{"compound": "AuF2", "space_group": "Cmce", "system": "-1% uniaxial strain along [001]", "method": "HSE06+D3(BJ)", "remark": "without LO-TO splitting", "highest Γ-point phonon frequency [cm^-1]": 511}
{"compound": "VZnAl2", "space_group": "I-4m2", "method": "DFT (r2SCAN)", "remark": "without LO-TO splitting", "highest Γ-point phonon frequency [cm^-1]": 375}